| crystal | space group | case | theory | result |
|---|---|---|---|---|
| Cr<sub>2</sub>Nb<sub>13</sub>O<sub>15</sub> | C2/m | - | r²SCAN | atomic volume 12.2 A^3/atom |
| TeSe<sub>2</sub> | P-3m1 | non-spin-polarized | r2SCAN+rVV10 | atomic volume 27.4 A^3/atom |
| CaAgTe<sub>2</sub> | C2/m | - | r²SCAN | atomic volume 31.6 A^3/atom |
| CoSbO<sub>2</sub>(PO<sub>4</sub>) | Fddd | - | r2SCAN+U+rVV10 | net spin moment 0.00 Bohr magnetons per atom |